First-principles data

crystal; symmetry; functional; result
Cd2Hg2S3Se; No. 25; DFT (r2SCAN); hole mass (harmonic mean over directions) 0.168 m_e
InAl2N3; No. 9; r2SCAN+SOC; volume 11.9 Å³/atom